Calculated properties

We ran DFT-PBEsol on Al3As6Ga2In (Cm, #8) and found that its volume is 23.6 Å^3/atom.